Calculated properties

With r2SCAN, we obtain for CmIrH₆ (space group R3̄m, No. 166) an occupation number n_6d per Cm atom of 1.8, an ε_6d − E_VBM (Cm, occupied states) of -3.36 eV, an occupation number n_5f per Cm atom of 7.1, an ε_5f − E_VBM (Cm, occupied states) of -2.66 eV, a 5d-projected electron count per Ir site in the occupied bands of 7.9 and an occupied Ir 5d band center relative to the valence band maximum of -2.50 eV. Calculations on C₁₄H₁₂N₂NiO₂ (space group P2₁/c, No. 14) with r2SCAN+rVV10 yield a 2p-projected electron count per C site in the occupied bands of 2.7, an occupied C 2p band center relative to the valence band maximum of -5.66 eV, a 2p-projected electron count per O site in the occupied bands of 4.7 and an occupied O 2p band center relative to the valence band maximum of -4.81 eV.